rVV10 gives a P dopant on a Se site (site 1 of 3) in ordered WS0.5Se1.5 (Pmm2, orthorhombic) (1/12 substitution) a substitution energy E_sub of 1.06 eV.
MACE-MPA-0 (machine-learned potential) gives a Zn dopant on a Cu site in Al5CuTa2 (P4/mmm, tetragonal) (1/4 substitution) a substitution energy E_sub of -0.47 eV.
r2SCAN gives a Zr dopant on a Ta site (3-fold site) in MoNbTa2C3 (R3m, rhombohedral) (1/8 substitution) a substitution energy E_sub of -0.29 eV.
SCAN predicts that a Sn dopant on an Ir site in IrMgNaH6 (F-43m, cubic) (1/4 substitution) (remark: doubtful: it includes the strain energy of another functional's geometry) has a substitution energy E_sub of 7.28 eV.
vdW-DF2 gives a Co dopant on a Sn site in A15 niobium-tin (Pm-3n, cubic) (1/8 substitution) a substitution energy E_sub of 0.22 eV.
HSE06 predicts that Lu substituting for Ag (site 2 of 2) in 4H-Ag (P63/mmc) (1 in 36) (remark: doubtful) has a substitution energy E_sub of -0.79 eV.
rev-vdW-DF2 gives a vanadium dopant on a Mo site in ordered W0.8Mo0.2 (I4/m, tetragonal) (1/5 substitution) (remark: doubtful: it includes the strain energy of another functional's geometry) a substitution energy E_sub of -0.45 eV.
optPBE-vdW gives a Sn dopant on a Pb site in BiPbO2F (P21/m, monoclinic) (1/6 substitution) (remark: doubtful: it includes the strain energy of another functional's geometry) a substitution energy E_sub of -0.22 eV.